Calculated properties

* 2H-WSe2 (No. 194), complex formed by interstitial hydrogen and substitutional niobium on the tungsten site, 2H polytype, at the measured lattice, charge 0, atom: Nb with 1 H at 1.98 Å, 6 Se at 2.55 to 2.59 Å and 2 W at 3.27 Å, part of the defect: PBEsol ΔSCF on r2SCAN geometries (remark: such values missed their lab check, which had only other elements) Nb 3d core-level shift with respect to Nb_W in the -1 charge state 0.65 eV
* an interstitial N2 molecule in amorphous In-Zn oxide (In:Zn = 1:1), mean over sites beside voids: r2SCAN + transition-state theory (remark: a learned potential made the glass; not checked against measurements; a lower hop is often missed; one hop doesn't show how mobile it is) log10 of the lowest-barrier hop rate per second for N2 migration, charge 0, at 100 °C -9.0, log10 of the lowest-barrier hop rate per second for N2 migration, charge 0, at 250 °C -2.6, log10 of the lowest-barrier hop rate per second for N2 migration, charge 0, at 400 °C 0.8
* single Mo adatom on the Cu(111) surface whose outermost layer is one-quarter Co: RPBE (remark: not checked against measurements; functionals disagree on its spin; the added element's arrangement is assumed) activation energy for adatom hopping along the easiest direction 0.755 eV, energy barrier for the exchange mechanism with a surface atom 0.953 eV
* MoO2Cl2 adsorbed on Mo(321) precovered with 7.2 CO per nm², 1.11 nm² cell: RPBE//rev-vdW-DF2 (remark: the same calculation in rev-vdW-DF2 missed its lab check on clean surfaces; the layer rearranges into a higher form than its reference, and a lower one may exist; it may split as it lands) binding energy to the surface (negative if bound) -2.45 eV